{"compound": "HfO₂(001) (monoclinic, hydroxylated, bridging OH at 7.6 nm⁻²)", "system": "N atom (bonded to N) of intact adsorbed N2O, coverage 0.95 × 10¹⁴ cm⁻²", "method": "HSE06 ΔSCF on r2SCAN+rVV10 geometries", "remark": "its lab check passed, but had no case like this; less sure, as electrons probably drifted into a level that the hole pulls down", "N 1s BE (vs. E_vac of the adsorbate-free surface, one-point calibration to experiment) [eV]": 407.75}